Calculated properties

Q: What does rev-vdW-DF2 on r2SCAN+rVV10 geometries give for the reaction Si-O + HF → Si-F + H-O of one molecule with one Si-O bond in amorphous SiOₓ with x = 1.75 (modelled as Si40O70) (at one 1.63 Å bond picked for a low product, with the attacked Si bonded to 4 O, and the leaving O to 2 Si at an angle of 139° to the bond) (remark: not checked against measurements; the glass is a bond-switching model)?
A: The E(pre-reaction complex) − E(empty glass) − E(free molecule) is -0.40 eV.

Q: What does LDA on r2SCAN+rVV10 geometries give for an unsupported (011) thin film of polar orthorhombic HfO2 (space group Pmn21) with a thickness of 5 metal-atom layers (hkl for a 3.4 × 5.1 × 3.8 Å cell, adsorbate-free, P+ and P− faces assigned as cut) (remark: not checked against measurements; the film left that phase as it relaxed, and what it became depends on the search)?
A: The surface excess energy per unit area relative to the parent crystal, averaged over both sides is 1.136 J/m^2, the excess energy over the monoclinic bulk crystal (space group P21/c) is 409.1 meV per cation and the vacuum level (VL) offset of the +P face with respect to the −P face is 0.00 eV.

Task: estimate the rev-vdW-DF2//r2SCAN+rVV10 result for the reaction BH3(g) → BH2* + H* (dissociative adsorption) at the two atoms of one dimer (bare Ge and bare Ge) on clean Ge0.875Sn0.125(001)-(2×1) surface, pseudomorphically strained to Ge (−1.9% strain) (periodic surface cell, 2.56 nm²) (remark: not checked against measurements; one random arrangement of the alloy).
Answer: ΔE_ads before reaction (negative if bound) -1.17 eV

Task: estimate the B2GP-PLYP-D3(BJ)//ωB97X-D3(BJ) result for ion-pair production in the gas phase (e + SiOCl → SiCl⁺ + O⁻ + e) (remark: not checked against measurements).
Answer: reaction threshold energy from thermochemistry at 0 K 11.50 eV

Q: What does DD-PBE0 give for Cu substituting for Si at the Σ7 (321)[-111] symmetric tilt grain boundary in diamond-cubic Si (q = 0, 1 solute atom per 1.66 nm²) (remark: not checked against measurements)?
A: The segregation energy at the most stable site, relative to a substitutional site in bulk Si (negative = favorable segregation) is -1.29 eV.

Task: estimate the r2SCAN+rVV10//rev-vdW-DF2 result for the surface reaction cyclo[CH(SiH3)CHCHCHCH](ads) → cyclo[CH(SiH2)CHCHCHCH](ads) + H(ads) on MnP-type RhSi(011) (Si termination, b < a < c setting) (remark: not checked against measurements; a pose with a barely broken bond is lower).
Answer: energy of reaction with all species adsorbed separately -1.11 eV

Task: estimate the ωB97M-V//ωB97X-D3(BJ) result for the CF3CH2 + O⁺ + 2e⁻ channel in the electron ionization of gas-phase OCH2CF3 (parent molecule: 2,2,2-trifluoroethoxyl radical) (remark: not checked against measurements; unsure, as CCSD(T) disagrees).
Answer: reaction threshold energy from thermochemistry at 0 K 17.74 eV

Task: estimate the DFT-LDA result for layered hexagonal (held flat) Al0.75Sc0.25N with Zn on 2.08% of the cation sites and O on 2.08% of the anion sites (stress-free, one quasi-random Al35Sc12ZnN47O cell) (remark: not checked against measurements).
Answer: energy relative to the wurtzite phase 77.0 meV per formula unit

Q: What does HSE06 on r2SCAN geometries give for an O atom (neighbours Ga at 1.84 Å (which has 3 O), Zn at 1.92 Å (4 O), Zn at 2.16 Å (4 O); 3.21 Å from the defect) at an O vacancy (charge +1; the missing O was bonded to 1 Ga and 3 Zn; nearest metals Ga at 1.6 Å, Zn at 2.3 Å, Zn at 2.4 Å, Zn at 2.5 Å and Ga at 3.5 Å) in amorphous gallium-zinc oxide (1:2 Ga:Zn) (remark: not checked against measurements; a learned potential made the glass; this form is never the stable one in HSE06)?
A: The isotropic hyperfine interaction constant of the ¹⁷O nucleus is -37.0 MHz, the oxygen-17 principal hyperfine parameter A of smallest magnitude is -24.8 MHz, the principal ¹⁷O hyperfine coupling constant of intermediate magnitude is -25.0 MHz and the largest-magnitude principal component of the oxygen-17 hyperfine interaction is -61.2 MHz.

Task: estimate the r2SCAN+rVV10 result for the reaction Si-O + H2 → Si-H + H-O of one molecule with one Si-O bond in glassy HfSiO4 (attack on Si bonded to 4 O, cleaving one typical 1.61 Å bond to O that bridges 2 Si at 136°) (remark: a learned potential made the glass; other bonds change too; the attacked bond doesn't fully break).
Answer: ZPE correction to the reaction energy (from the gas-phase molecule and pristine glass) 0.25 eV

Task: estimate the r2SCAN+rVV10 result for a free-standing (001) film of 6 cation layers cut from polar orthorhombic (Pca21) ZrO2 (polar axis c, with 2 × (O replaced by 2 F) on each face per 27 Å² cell, faces named by its polarization as cut) (remark: not checked against measurements; the film left that phase as it relaxed, and what it became depends on the search).
Answer: average metal–fluorine bond distance for F bonded to 2 cations at the negatively poled surface 2.12 Å, average partial charge (Bader) of F with cation coordination number 2 at the negative polar surface -0.75 e, average metal–oxygen bond distance for O bonded to 3 cations at the negatively poled surface 2.08 Å and average partial charge (Bader) of O with cation coordination number 3 at the negative polar surface -1.29 e

Task: estimate the r2SCAN+rVV10 result for layered hexagonal (held flat) Al0.83Sc0.17N with O on 12.5% of the anion sites and compensating vacancies on 4.17% of the cation sites (stress-free, one quasi-random Al38Sc8N42O6 cell) (remark: not checked against measurements).
Answer: a-axis length 3.360 Å and c-axis length 4.194 Å

Q: What does RPBE//r2SCAN+rVV10 give for the reaction O-H* + WF6 → O-WF5* + HF on TiN(111), with a full layer of O in the places of the next N, and H on one O in three (0.93 nm² cell) (remark: not checked against measurements)?
A: The reaction energy with the products still adsorbed, referenced to the separated reactants is 0.68 eV, the reaction energy from the separated reactants to the separated products is 0.69 eV and the product desorption energy is 0.00 eV.

Task: estimate the ωB97X-D3(BJ) result for the transition structure for Mo(NH2NH)(OH)Cl4 formation by gas-phase addition of N2H4 to MoOCl4 (S = 0 pathway).
Answer: imaginary-mode wavenumber (magnitude) 1665 cm-1 and Hirshfeld fragment charge (first reactant) -0.42 e

Q: What does rev-vdW-DF2//r2SCAN+rVV10 give for MoCl5 adsorbed on a full inhibitor layer of acetic acid (bound by AcOH + NH2* → C2H3O2* + NH3; 4.3 per nm²), less one molecule per cell, on amorphous Si3N4 film surface with NH2 and NH site densities of 4.3 and 4.3 nm⁻², respectively (simulation cell cross-section 1.16 nm²) (remark: not checked against measurements; one patch of a glass that a learned potential made; the slab has a lower form)?
A: The ΔE_ads for the molecularly adsorbed state (negative = stable) is -1.14 eV.

Q: What does harmonic transition-state theory on optB88-vdW//rev-vdW-DF2 give for SiHBr(a) → SiH(a) + Br(a) on the Si-terminated (10-12) face of TaSi2 (remark: the same calculation in rev-vdW-DF2 missed its lab check on barriers)?
A: The log10 kb (s⁻¹ per site, unit coverages) at 300 °C is 5.2.

Q: What does transition-state theory on HSE06-D3(BJ)//r2SCAN+rVV10 give for HfCl4 adsorbed on a full inhibitor layer of butylphosphonic acid (bound by BuPO3H2 + OH* → PC4H10O3* + H2O; 3.4 per nm²), less one molecule per cell, on a-SiO2 (4.1 OH/nm²) (simulation cell cross-section 1.45 nm²) (remark: not checked against measurements; one patch of a glass that a learned potential made; the slab has a lower form; with estimated vibrations)?
A: The activation energy for molecular desorption from the Arrhenius equation at 250 °C is 2.41 eV, the common logarithm of k_des in s⁻¹ for the molecularly adsorbed species leaving intact at 150 °C is -10.7, the common logarithm of k_des in s⁻¹ for the molecularly adsorbed species leaving intact at 250 °C is -5.2 and the common logarithm of k_des in s⁻¹ for the molecularly adsorbed species leaving intact at 350 °C is -1.5.

Task: estimate the LC-ωPBE-D3(BJ)/SMD//B3LYP-D4 result for the GaCl2(H2O)-AsH2 + Br2 reaction in water (Ga–As bond oxidation, cluster model of GaAs) (multistep oxidation in 1 M etchant with 3 extra explicit solvent waters) (remark: this method missed its lab check; in ωB97M-V/SMD it lies below a neighboring minimum, so is no barrier from that side; includes the metal's uptake of water; the metal may hold too few waters).
Answer: ΔG (separated reactants → TS5, H transfer, T = 25 °C) -142.3 kJ mol⁻¹

Q: What does r2SCAN+rVV10 in VASP give for CH2F2 on the bare RuAl(110) surface (molecular adsorption, coverage 1.00 nm⁻²) (remark: this method missed its lab check)?
A: The E_slab+ads − E_slab − E_ads,free is -0.34 eV.

Task: estimate the transition-state theory on r2SCAN+rVV10 result for HfI4 adsorbed on a full inhibitor layer of 3-hexyne (bound by hexyne → C6H9* + ½ H2; 2.7 per nm²) on Cu (111), bare (simulation cell cross-section 1.48 nm²) (remark: not checked against measurements; the inhibitors move aside, over an unknown barrier; with estimated vibrations).
Answer: activation energy for molecular desorption from the Arrhenius equation at 250 °C 1.30 eV, log10 of the pre-exponential factor for molecular desorption in s⁻¹ at 250 °C 18.2, common logarithm of k_des in s⁻¹ for the molecularly adsorbed species leaving intact at 150 °C 2.6, common logarithm of k_des in s⁻¹ for the molecularly adsorbed species leaving intact at 250 °C 5.6 and common logarithm of k_des in s⁻¹ for the molecularly adsorbed species leaving intact at 350 °C 7.6

Q: What does scalar-relativistic CCSD(T) give for an isolated pair of neutral Si and Bi atoms (lowest electronic state found, head-on collision, by centre-of-mass energy) (remark: not checked against measurements)?
A: The minimum approach distance at an energy of 300 eV is 0.843 Å and the minimum approach distance at an energy of 1000 eV is 0.597 Å.

Q: What does r2SCAN-D4//ωB97X-D3(BJ) give for gaseous ZrHF3 (name: trifluorohydridozirconium) (remark: not checked against measurements)?
A: The IE_v is 11.42 eV, the IE_ad is 10.55 eV, the adiabatic electron affinity is 0.56 eV and the E(neutral) − E(anion) at the anion's equilibrium geometry is 1.47 eV.

Q: What does DFT (r2SCAN) give for titanium-doped SnO2 (space group P42/mnm) with 4.17% of the tin substituted (1.1×10²¹ dopant atoms/cm³) (periodic array of neutral dopants, at the undoped r2SCAN lattice, site symmetry mmm) (remark: not checked against measurements)?
A: The average Ti nearest-neighbor distance is 1.990 Å, the distance from Ti to its closest neighboring atom is 1.985 Å, the maximum Ti–ligand bond length is 2.001 Å, the Ti off-centering distance is 0.00 Å and the average first-shell distance around the replaced atom in the undoped lattice is 2.064 Å.

Task: estimate the transition-state theory with Eckart tunneling on ωB97M-V//ωB97X-D3(BJ) result for the insertion VOCl3(g) + SiH2(g) → VO(SiH2Cl)Cl2(g) (remark: this method missed its lab check on rates; overstated, as the saddle lies below the reactants; may be far slower at low pressure).
Answer: log10 of the high-pressure-limit rate constant (cm³ molecule⁻¹ s⁻¹) at 100 °C -10.4, log10 of the high-pressure-limit rate constant (cm³ molecule⁻¹ s⁻¹) at 200 °C -11.0, log10 of the high-pressure-limit rate constant (cm³ molecule⁻¹ s⁻¹) at 300 °C -11.3 and log10 of the high-pressure-limit rate constant (cm³ molecule⁻¹ s⁻¹) at 400 °C -11.6

Q: What does r2SCAN+rVV10 give for the band of the antisymmetric C-H stretch of CH3 bonded to C (6 modes per cell) at the reacting site after the step Ge-H* + Hf(NEtMe)4 → Ge-Hf(NEtMe)3* + HNEtMe on H/Ge(100)-(2×1) at 1 ML coverage (one H on each dimerized Ge) (supercell cross-section 1.3 nm²) (remark: not checked against measurements; this method's intensities are noisy on Si and Ge, and weak ones by twofold or more; the product may have lower forms)?
A: The infrared band strength per cell for out-of-plane polarisation is 46 km/mol.

Q: What does ωB97X-D3(BJ) give for gaseous GeMe2F2 (name: difluorodimethylgermane)?
A: The net Hirshfeld charge on the Ge atom is 0.56 e, the Hirshfeld group charge of each methyl ligand is -0.03 e and the Hirshfeld charge on each F atom is -0.25 e.

Q: What does r2SCAN on r2SCAN+rVV10 geometries give for the reaction Si-CH3 + HF → Si-F + CH4 of one molecule with one Si-CH3 bond in amorphous SiCN:H with a hydrogen content of 39 at.% (simulation cell Si36N22C28H54) (scission of one 1.87 Å bond chosen for its low-lying transition state, with 2 N and 2 C around the attacked silicon and 3 H and 1 Si around the leaving carbon, whose other bonds lie 110°, 111° and 113° from it) (remark: the same calculation in r2SCAN+rVV10 missed its lab check on reaction energies; the glass is a bond-switching model)?
A: The reaction energy (relative to the gas-phase molecule and pristine glass, by-product in the gas phase, negative if exothermic) is -1.80 eV.

Q: What does ωB97M-V//r2SCAN+rVV10 give for Mo(NtBu)2(NMe2)2 adsorbed on hydroxylated anatase TiO2(001), with 4.7 terminal OH per nm² (molecular adsorption, coverage 0.39 nm⁻²) (remark: not checked against measurements; the real surface's reconstruction is left out)?
A: The E_slab+ads − E_slab − E_ads,free is -2.24 eV.

Task: estimate the RPBE result for NiSi (MnP prototype), (101) twin boundary, C interstitial (one segregated atom for every 1.01 nm² of boundary) (remark: not checked against measurements; the fracture surfaces are metastable).
Answer: Rice-Wang strengthening energy per solute atom (positive = strengthening, negative = embrittling), solute left at its as-cleaved site -0.93 eV

Q: What does DFT (r2SCAN) give for h-BN-like Al0.75Sc0.25N with 18.8% Ge and 6.25% compensating vacancies on the cation sublattice, constrained to be planar (cell and ions relaxed to zero stress, single Al24Sc12Ge9N48 SQS cell) (remark: not checked against measurements)?
A: The a-axis length is 3.405 Å and the c-axis length is 4.332 Å.

Task: estimate the rev-vdW-DF2 result for the surface reaction AlI3_ads → AlI2_ads + I_ads on IrAl(110), Al/Ir termination (remark: it probably has a faster way to split).
Answer: length of the breaking Al-I bond in the transition state 3.28 Å, magnitude of the TS imaginary frequency with the slab atoms held fixed 23 cm-1, net QTAIM charge on the adsorbate in the transition state 0.41 e and E_ZPE(TS) − E_ZPE(IS) 0.00 eV

Q: What does transition-state theory on r2SCAN+rVV10 give for the reaction PH3(g) → PH2* + H* (dissociative adsorption) at the two atoms of one dimer (bare Si and bare Si) on clean Si(001)-(2×1) with a single substitutional As in the top layer, at the nearest equivalent site not directly bonded to the reaction site (periodic surface cell, 2.36 nm²) (remark: this method missed its lab check on barriers)?
A: The base-10 logarithm of the per-site rate (s⁻¹, per free site) of barrier crossing from the gas at 1 Torr and 1000 °C is 4.5.